{"compound": "CdTe2Zn", "space_group": "R3m, No. 160", "system": "+2.25% equibiaxial strain in (0001)", "method": "DFT-PBE", "strain normal to the (0001) plane [%]": -1.438}